When (diisopropylamino)silane adsorbed on a full inhibitor layer of butanethiol (bound by BuSH → C4H9* + S* + ½ H2; 2.7 per nm²) on clean W(110) surface (1.48 nm² periodic slab model) is calculated with transition-state theory on rev-vdW-DF2//r2SCAN+rVV10 (remark: not checked against measurements; the inhibitors move aside, over an unknown barrier; with estimated vibrations), the activation energy of non-dissociative desorption at 250 °C (Arrhenius) is 1.19 eV, the log10 of the rate coefficient for molecular desorption in s⁻¹ at 150 °C is 4.5, the log10 of the rate coefficient for molecular desorption in s⁻¹ at 250 °C is 7.3 and the log10 of the rate coefficient for molecular desorption in s⁻¹ at 350 °C is 9.1.
We ran transition-state theory on HSE06-D3(BJ)//r2SCAN+rVV10 on butanethiol adsorbed on hydroxylated α-cristobalite SiO2(101) (4.9 single silanols/nm²) (1.63 nm² periodic slab model) (remark: not checked against measurements) and found that its activation energy of non-dissociative desorption at 250 °C (Arrhenius) is 0.65 eV, its log10 of the rate coefficient for molecular desorption in s⁻¹ at 150 °C is 9.7, its log10 of the rate coefficient for molecular desorption in s⁻¹ at 250 °C is 11.2, its log10 of the rate coefficient for molecular desorption in s⁻¹ at 350 °C is 12.2 and its log10 of the rate coefficient for molecular desorption in s⁻¹ at 450 °C is 12.9.
We ran transition-state theory on r2SCAN+rVV10 on MoO2Br2 adsorbed on a full inhibitor layer of acetic acid (bound by AcOH + NH2* → C2H3O2* + NH3; 4.3 per nm²) on amorphous Si3N4 surface with 4.3 NH2 nm⁻² and 4.3 NH nm⁻² (1.16 nm² periodic slab model) (remark: not checked against measurements; one patch of a glass that a learned potential made; the slab has a lower form; with estimated vibrations) and found that its activation energy of non-dissociative desorption at 400 °C (Arrhenius) is 0.99 eV, its log10 of the pre-exponential factor for molecular desorption in s⁻¹ at 400 °C is 17.7, its log10 of the rate coefficient for molecular desorption in s⁻¹ at 250 °C is 8.1, its log10 of the rate coefficient for molecular desorption in s⁻¹ at 400 °C is 10.3 and its log10 of the rate coefficient for molecular desorption in s⁻¹ at 550 °C is 11.6.
When tetrakis(dimethylamido)hafnium adsorbed on a full inhibitor layer of (dimethylamino)trimethylsilane (bound by SiMe3(NMe2) → SiC5H14N* + ½ H2; 1.9 per nm²), less one molecule per cell, on clean Ru(0001) surface (1.57 nm² periodic slab model) is calculated with transition-state theory on rev-vdW-DF2//r2SCAN+rVV10 (remark: not checked against measurements; with estimated vibrations), the activation energy of non-dissociative desorption at 250 °C (Arrhenius) is 1.67 eV, the log10 of the rate coefficient for molecular desorption in s⁻¹ at 150 °C is 3.7, the log10 of the rate coefficient for molecular desorption in s⁻¹ at 250 °C is 7.5 and the log10 of the rate coefficient for molecular desorption in s⁻¹ at 350 °C is 10.1.
We ran transition-state theory on optB88-vdW//r2SCAN+rVV10 on tricarbonyl(cycloheptatriene)molybdenum adsorbed on a full inhibitor layer of (dimethylamino)trimethylsilane (bound by SiMe3(NMe2) + H* → SiC3H9* + C2H7N; 2.7 per nm²), less one molecule per cell, on amorphous Al2O3 with 7.2 OH per nm² (1.11 nm² cell) (remark: not checked against measurements; one patch of a glass that a learned potential made; the slab has a lower form; with estimated vibrations) and found that its activation energy of non-dissociative desorption at 250 °C (Arrhenius) is 1.15 eV, its log10 of the rate coefficient for molecular desorption in s⁻¹ at 150 °C is 6.2, its log10 of the rate coefficient for molecular desorption in s⁻¹ at 250 °C is 8.8 and its log10 of the rate coefficient for molecular desorption in s⁻¹ at 350 °C is 10.6.